* Sr2Rh2GeSi (space group P4mm), neutral Si interstitial, 24-atom cell: r2SCAN+rVV10 mean density of states in a window of roughly ±0.4 eV centred on E_F 0.406 states/eV per atom
* I2Se2Zr, arsenic replacing selenium (site 1 of 2) in a sheet, 1 of 12 replaced: r²SCAN ionization energy 5.58 eV
* C15 Co2Ti, calcium replacing cobalt, 1 of 16 replaced: r²SCAN ΔE_sub 4.11 eV
* monoclinic AsBaPt2Sb (space group P21/m): PET-OMAD-S (machine-learned potential) cell volume per atom 22.2 Å³/atom
* Fe2PtNi5 (space group R3m): SevenNet-0 (machine-learned potential) second-order elastic constant C44 46.55 GPa, Voigt-Reuss-Hill Poisson ratio ν_VRH 0.388
* 1T-titanium(IV) selenide, molybdenum replacing titanium, 1 of 9 replaced: r2SCAN+rVV10 cell parameter a 3.529 Å, unit-cell edge length c 6.110 Å, average bond length at the dopant site (6 nearest neighbors) 2.579 Å, change in cell volume per atom -0.256 %
* tetragonal In3LaSc2 (space group P4/mmm): MACE-MPA-0 (machine-learned potential) lowest q = 0 optical phonon frequency ν_opt (minus sign if imaginary) 65.12 cm-1
* orthorhombic Sc3Sn2Zr3 (space group Fmmm): r²SCAN density ρ 5.987 g/cm^3, mean NN distance 3.137 Å, cell parameter a 8.847 Å, unit-cell parameter b 8.899 Å, unit-cell edge length c 9.102 Å, mean separation ⟨d⟩ between scandium and its 12 closest neighbors 3.164 Å
* tetragonal Ga2Rh2Sr (space group I4/mmm): HSE06 (remark: doubtful: it includes the strain energy of another functional's geometry) formation energy per atom -0.84 eV atom⁻¹
* Sc7Ga3N2 (space group Cmmm), neutral Ga vacancy (next to 2 Ga and 10 Sc), 24-atom cell: HSE06 mean density of states in a window of roughly ±0.4 eV centred on E_F 0.424 states/eV per atom
* orthorhombic CuMn2Pb3Sc3 (space group Amm2): N12 mean density of states in a window of roughly ±0.4 eV centred on E_F 0.932 states/eV per atom, spin polarization P close to the Fermi level -37.21 %, max. atomic spin moment m_s 3.015 μ_B
* double perovskite Ba2O6SbSc, bismuth replacing antimony, 1 of 4 replaced: r²SCAN cell parameter a 8.263 Å, average bond length at the dopant site (6 nearest neighbors) 2.077 Å, change in cell volume per atom 1.535 %
* β-Mn2V2O7 (space group C2/m): HSE12 net magnetization 0.91 Bohr magnetons per atom
* tetragonal GeTi2 (space group I4/mmm), (001) facet, 7.1 Å thick film: r²SCAN mean NN distance 2.608 Å, film thickness (nucleus to nucleus) 4.664 Å, shortest nearest-neighbor distance 2.599 Å
* monoclinic Al6AsN4P (space group Cm): HSE06 formation energy per atom -1.10 eV atom⁻¹
* rhombohedral Ru3Te8 (space group R-3), neutral native ruthenium interstitial, Ru-rich limit, 33-atom supercell: SevenNet-0 (machine-learned potential) energy of formation -0.96 eV
* rhombohedral CaCo9Mg2 (space group R-3m), neutral magnesium-site vacancy, 36-atom supercell, referenced to the pure elements: r²SCAN energy of formation 2.51 eV
* CaZnIn (space group P31m), Ag substituting for Zn, 1 in 9: PBEsol ΔE_sub -0.04 eV
* orthorhombic Ga3InN4 (space group Pmm2), carbon replacing nitrogen (next to 2 Ga and 2 In), 1 of 16 replaced: PBEsol theoretical E_LUMO − E_HOMO 0.000 eV
* CsRbFeH4 (space group I-4m2): LDA max. atomic spin moment m_s 1.991 μ_B
* tetragonal Al8CaMn4 (space group I4/mmm), neutral aluminum-on-manganese antisite defect, 26-atom supercell: PBEsol (remark: not the ground state; doubtful) mean density of states in a window of roughly ±0.4 eV centred on E_F 0.659 states/eV per atom
* Hf2SeTe3 (space group P-3m1): r2SCAN+D3(BJ) cell parameter a 7.800 Å, unit-cell edge length c 6.720 Å
* rhombohedral Mn3Nb2Pt (space group R-3m): HSE06 mean density of states in a window of roughly ±0.4 eV centred on E_F 0.556 states/eV per atom
* trigonal As3Ga2In (space group P31m), selenium replacing arsenic (next to 4 Ga), 1 of 18 replaced: PBEsol theoretical E_LUMO − E_HOMO 0.000 eV
* In2Al3P4Sb (space group Cm): HISS theoretical E_g^dir 2.352 eV
* Cs2NaLi3As2 (space group Pm), K substituting for Na, 1 in 4: r2SCAN+D3(BJ) (remark: doubtful: it includes the strain energy of another functional's geometry) ΔE_sub 0.38 eV
* hexagonal tantalum disilicide, (11-20) facet, 10.3 Å thick film: PBEsol theoretical band gap 0.00 eV; vs experiment: bulk TaSi2 (P6222): band gap = 0 eV (a metal, no gap)
* rhombohedral CRhTi2 (space group R-3m): AM05 (remark: doubtful: it includes the strain energy of another functional's geometry) formation energy per atom -0.76 eV atom⁻¹
* monoclinic indium orthovanadate (space group C2/m), carbon replacing oxygen (site 4 of 5), 1 of 16 replaced: PBEsol (remark: doubtful: differences from other cells or methods may come from unequal k-meshes, smearings or other settings) max. atomic spin moment m_s 0.867 μ_B
* tetragonal Cu2GaMnSe4 (space group I-42m), zinc replacing gallium, 1 of 4 replaced: PBEsol cell parameter a 5.555 Å, unit-cell edge length c 10.98 Å, average bond length at the dopant site (4 nearest neighbors) 2.434 Å, change in cell volume per atom -0.540 %
* hexagonal trivanadium tetrasulfide (space group P63/m), iodine replacing sulfur (4-fold site), 1 of 16 replaced: r²SCAN cell parameter a 9.238 Å, unit-cell edge length c 3.247 Å, average bond length at the dopant site (4 nearest neighbors) 2.745 Å, change in cell volume per atom 2.339 %
* orthorhombic AgAlCu2 (space group Pmmn): PBEsol cell volume per atom 13.4 Å³/atom